Formula	Space group	Method	DOS within ~0.4 eV of EF [states/eV per atom]
monoclinic NiW2P3	C2/m	HSE06 hybrid DFT	0.319